formula & symmetry & method & m$_{e}$* [m₀] \\
\hline
ordered Ba$_{0.5}$Ca$_{0.5}$Mg$_{2}$P$_{2}$ & No. 10 & DFT (PBEsol) & 0.36 \\